- InGaZnO₄ (amorphous, low density, 5.24 g/cm³), Zn atom (bonded to 4 O; 3.35 Å from the defect) at an O vacancy holding one H (charge +1; as H on metal; the missing O was bonded to 1 In, 1 Ga and 1 Zn; nearest metals Ga at 1.5 Å, Zn at 2.4 Å, In at 3.3 Å, Zn at 3.4 Å and Zn at 3.4 Å): r2SCAN meta-GGA (remark: such values missed their lab check; a learned potential made the glass) nuclear quadrupole coupling constant C_Q of ⁶⁷Zn -21.0 MHz, asymmetry parameter η of the electric field gradient tensor 0.21